- Ba$_3$In$_2$P$_4$O$_{16}$(010) surface (P2$_1$/c), terminated by 2 O, with O beneath, from the bulk band edges: r²SCAN ionization potential 6.78 eV
- zinc-blende SiGe (F-43m), Ga on Si's site next to P on Ge's site, an ordered alloy: HSE binding energy (positive if they attract) (Ga_Si(-1) + P_Ge(+1) → Ga_Si–P_Ge(0)) 0.68 eV
- La$_2$TeS$_2$(10$\bar{1}$0) surface (P$\bar{3}$m1), terminated by a half layer of Te, with LaS beneath, from the bulk band edges: r²SCAN+rVV10 electron affinity 3.50 eV
- rutile tin dioxide, nearest-neighbor In$_{\mathrm{Sn}}$–In$_{\mathrm{Sn}}$ pair: HSE transition level above valence band (+1/0) 0.20 eV, transition level below conduction band (+1/0) 2.64 eV, transition level above valence band (0/-1) 0.62 eV, transition level below conduction band (0/-1) 2.22 eV, transition level above valence band (-1/-2) 1.16 eV, transition level below conduction band (-1/-2) 1.68 eV
- ferroelectric orthorhombic hafnium oxide, W$_{\mathrm{Hf}}$: DD-RSH-CAM (remark: further charges may be stable) emission width at 300 K (hole capture at charge 0) 0.69 eV
- Mg$_x$Zn$_{1-x}$Te (x = 0.114) (P6$_3$mc), statistically disordered mixed crystal: r²SCAN+rVV10 mixing energy 7.0 meV/atom, interaction parameter 0.139 eV per shared site, density 5.45 g/cm³, volume above Vegard's law 0.0 %
- CuNi$_3$Sr$_2$Si$_2$(10$\bar{1}$1) surface (P3m1), terminated by a half layer of Ni, with Si beneath: r²SCAN work function 4.18 eV
- Zn$_3$P$_2$S$_8$ (P$\bar{4}$n2), As$_{\mathrm{S}}$, site 8i at 0.02 0.75 0.86, in the growth that favours it most: r²SCAN with HSE06 band edges formation energy with Fermi level at valence band top (charge +3) 1.61 eV, formation energy with Fermi level at valence band top (charge +2) 1.43 eV, formation energy with Fermi level at valence band top (charge +1) 1.51 eV, formation energy with Fermi level at valence band top (charge 0) 2.17 eV, formation energy with Fermi level at valence band top (charge -1) 3.62 eV
- GaSr$_6$N$_5$(0001) surface (P6$_3$/mcm), terminated by a half layer of Sr, with 2 N beneath, from the bulk band edges: HSE (remark: The ionisation energy lies outside the usual range, so it may be wrong) ionization potential 2.34 eV
- AgCsF$_3$(110) surface (I4/mcm), terminated by a half layer of Cs, with F beneath, from the bulk band edges: r²SCAN ionization potential 4.78 eV
- CuAl2-type NiTa$_2$(211) surface, Ni-terminated, with Ta beneath: r²SCAN work function 4.45 eV
- Mg6ZrO8 (Fm-3m), Zr on Mg's site: DD-RSH-CAM (remark: The perfect crystal gains by a distortion that a defect or a carrier set off in another calculation, so it is probably unstable at 0 K, and these numbers are for the undistorted form) transition level above valence band (-1/-2) 7.80 eV, transition level below conduction band (-1/-2) 0.33 eV
- Si$_2$Se$_3$S (Cm), F$_{\mathrm{Se}}$, site 2a at 0.12 0 0.35, in the growth that favours it most: r²SCAN+rVV10 with HSE06 band edges formation energy with Fermi level in mid gap 1.71 eV
- ThPt2Ge2 (P4/nmm), (100) surface, ending in ThPt2Ge2 over ThPt2Ge2: r²SCAN surface energy 1.28 J/m2
- CaLaAgTe3 (P21/m), Sr on Ag's site, in the growth that favours it most: r²SCAN+rVV10 with HSE06 band edges formation energy with Fermi level in mid gap 2.57 eV
- MnP-type iron monophosphide(011) surface, P-terminated, with Fe beneath: r²SCAN moment within spheres of topmost atoms (Fe) 2.03 μB